We ran DFT (LDA) on a (110)-oriented film of PtCuAl (about 8 Å thick, with Co for the outermost Cu) and found that its DOS near E_F (about ±0.2 eV) is 0.986 states/eV per atom, its spin polarization ratio near the Fermi energy is -51.07 % and its largest on-site spin moment is 1.491 Bohr magnetons.